Computed values

GGA-PBEsol predicts that Nb$_{2}$VCN$_{2}$ (I4/mmm) (remark: without LO-TO splitting) has a highest zone-center phonon frequency of 782 cm-1.
r²SCAN gives SrGaSb (strontium gallium antimonide) (P3m1) a lowest optical phonon at the zone centre (negative if imaginary) of 107.6 cm⁻¹, a mean lattice thermal conductivity at 300 K of 5.959 W/(m K), a lattice thermal conductivity across the c axis at 300 K of 6.565 W/(m K), a lattice thermal conductivity along the c axis at 300 K of 4.746 W/(m K) and a mean lattice thermal conductivity at 300 K with a single isotope of each element of 5.995 W/(m K).
HSE06 predicts that MgBaPH (P6$_{3}$mc) (under biaxial strain of -3% in the (0001) plane, other dimensions fixed) (remark: without LO-TO splitting) has a highest zone-center phonon frequency of 1217 cm-1.
r²SCAN predicts that intermetallic TaMoPtNi (Pmmm) has a density of 15.08 g/cm³, a mean distance to the nearest neighbour of 2.708 Å, a lattice constant a of 3.810 Å, a lattice constant b of 3.849 Å, a lattice constant c of 3.986 Å and a mean distance from the Ta site to its 12 nearest neighbours of 2.745 Å.